1. quartz (SiO2) in P3221, iron substitutional on silicon (Fe_{Si}), charge -1, spin 5/2, about C2 symmetry, nucleus: O with 2 Si at 1.61 to 1.63 Å, 4.31 Å from the atom with the most spin, mean of 2 alike: DFT-HSE06 isotropic ¹⁷O hyperfine coupling a -0.35 MHz, axial ¹⁷O hyperfine coupling b (A∥ = a + 2b) -0.26 MHz, quadrupole coupling eQVzz/h of ¹⁷O -5.06 MHz, field-gradient asymmetry η 0.28, net spin on the atom (in its Voronoi cell) 0.005 electrons, net p spin on the atom (in its PAW sphere) 0.004 electrons
2. amorphous InGaZnO4 (cooled at 3 K/ps), O atom (neighbours Ga at 1.93 Å (which has 4 O), Ga at 1.98 Å (5 O), Zn at 2.06 Å (4 O), In at 2.33 Å (6 O); 2.44 Å from the defect) at an O vacancy (charge 0; the missing O was bonded to 1 In, 1 Ga and 2 Zn; nearest metals Zn at 1.4 Å, Zn at 1.7 Å, In at 2.3 Å, Ga at 2.7 Å and Ga at 3.1 Å), 1 eV broadening, energy scale calibrated to ZnO's measured peak: r²SCAN with half a core hole (remark: not checked against measurements; a learned potential made the glass; includes a lasting rearrangement of the glass) peak cross-section of the O K-edge absorption (1st of 2 peaks) 1.44 Mb, peak cross-section of the O K-edge absorption (2nd of 2 peaks) 0.88 Mb
3. elementary step Ru(PF2)2(PF3)* + * → Ru(PF2)2* + PF3* on Ru(0001): optB88-vdW//rev-vdW-DF2 (remark: the same calculation in rev-vdW-DF2 missed its lab check; a ligand is bound by another atom than usual) activation barrier from the adsorbed reactant 0.44 eV
4. pristine monoclinic HfO2(-111), Cl atom (bonded to Mo, and to Hf of the surface; one of 2 alike) of intact adsorbed MoO2Cl2, coverage 0.76 × 10¹⁴ cm⁻²: r²SCAN on r²SCAN+rVV10 geometries Bader charge of Cl (ground state) -0.60 e, Bader charge of Cl (with the core hole, counting its charge) 0.05 e, adsorbate's gain of Bader electrons with the core hole (which overstates the charge transfer) 0.24
5. reaction MoF6(g) + 2 NH3(g) → Mo(s) + N2(g) + 6 HF(g): r²SCAN+rVV10//rev-vdW-DF2 (remark: this method missed its lab check, putting depositions too far uphill) electronic reaction energy 3.53 eV, reaction free energy with each gas at 1 bar (200 °C) 0.62 eV, reaction free energy with each gas at 1 bar (300 °C) 0.07 eV, reaction free energy with each gas at 1 bar (400 °C) -0.49 eV